Simulation summary

wurtz-kesterite Ag₂ZnSiS₄, biaxially strained by +1.5% in the (010) plane by DD-r²SCANH+SOC => calculated band gap 3.3 eV [measured: unstrained Ag2ZnSiS4 (Pc): optical gap 3.28 eV]
ordered CdS₀.₂₅Se₀.₅Te₀.₂₅ [#115], pressure: 4 GPa by B1WC => calculated band gap 1.4 eV
SiC [Imm2], +1.6% biaxial strain in the (100) plane, other dimensions held by evGW0@r²SCAN => calculated band gap 1.2 eV [measured: unstrained SiC (4H, P63mc): band gap 3.25 eV (300 K)]
CsO₂Cl [#15] by HSE06 => calculated band gap 4.6 eV
potassium azide [#166] by HSE06 => calculated band gap 5.4 eV
LaAg₂Al₂ [#139], under biaxial strain of +1.5% in the (110) plane, other dimensions fixed by HSE06 => calculated band gap 0.0 eV
SrLa₂AlN [#123] by optB86b-vdW => calculated band gap 0.0 eV
Pt₃PdSi₂ [#21] by HSE06 => calculated band gap 0.0 eV
Zn₂Co₂N [#123] by HSE06 => calculated band gap 0.0 eV
AgRbK₂OI₂ [#107] by PBEsol => calculated band gap 1.9 eV
MoSTe [P-6m2] by HSE06+D3(BJ) => calculated band gap 0.0 eV
NaLiRaSnSe4 [I-4], +3.6% uniaxial strain along [001], other dimensions held by DD-PBE0 => calculated band gap 3.2 eV
ordered MgTe₀.₅Se₀.₅ [#123] by HSE06 => calculated band gap 1.4 eV
As₄Te₃ [#166], pressure: 1.5 GPa by HISS => calculated band gap 0.0 eV
V₂AuC [#160] by HISS => calculated band gap 0.0 eV
W₂ZnSi₃ [#99] by SCAN => calculated band gap 0.0 eV
ZrSnBr₈ [#3] by r²SCAN-L => calculated band gap 1.9 eV
zinc gallium telluride [#111], constrained to the ZnAl₂Te₄ lattice by r2SCAN => calculated band gap 1.0 eV [measured: unstrained ZnGa2Te4 (phase not stated): band gap 1.35 eV (298 K, defect chalcopyrite structure uncertain)]
HfPbO4 [I41md] by PBEsol0 => calculated band gap 3.2 eV
cesium lead triiodide [#167] by DD-RSH-CAM => calculated band gap 2.6 eV
ordered Hg₀.₂Cd₀.₈S₀.₂Se₀.₈ [#160] by r2SCAN => calculated band gap 0.5 eV
YIn₂ScO₆ [#1] by HSE06 => calculated band gap 4.1 eV
ordered AlP₀.₅As₀.₂₅Sb₀.₂₅ [#25] by PBEsol => calculated band gap 0.4 eV
TiMoNi [#69] by HSE06 => calculated band gap 0.0 eV